Computed values

## Pt3CuAl6 [No. 156], neutral native Pt interstitial, vs. pure elements, 40 atoms/cell
r2SCAN results
formation energy: -1.61 eV

## CsCaMnCl6 [No. 5], (100) face, d_slab = 10.4 Å
PBEsol+DMFT results
largest lasting moment of a d shell in the paramagnet: 4.062 μB
largest instantaneous moment of a d shell: 4.150 μB

## Ca3LaPt8 [No. 1]
TASK results
density of states within about 0.4 eV of the Fermi level: 0.525 states/eV per atom

## CsCl-type rhodium aluminide, Ru incorporated on the Al sublattice, 12.5% Ru-doped
AM05 results
remark: doubtful: the run may have ended in a false, metastable or unconverged electronic or spin state
density of states within about 0.4 eV of the Fermi level: 0.707 states/eV per atom
net spin moment of the cell: 0.000 μB
largest spin moment on one atom: 0.000 μB

## Li2Ba2PSb [No. 187], (11-20) face, d_slab = 9.4 Å
LDA results
ionization potential: 3.12 eV

## Zr5C3N2 [No. 166], neutral H interstitial, simulation box of 40 atoms
LDA results
density of states within about 0.4 eV of the Fermi level: 0.241 states/eV per atom

## HgIrCl6 [No. 5]
rev-vdW-DF2 results
magnetic moment: 0.05 μB/atom

## Ta2Fe3Sn [No. 194], neutral Ta vacancy defect, simulation box of 36 atoms
rVV10 results
density of states within about 0.4 eV of the Fermi level: 0.932 states/eV per atom
spin polarisation near the Fermi level: 6.75 %
net spin moment of the cell: 28.54 μB
largest spin moment on one atom: 1.728 μB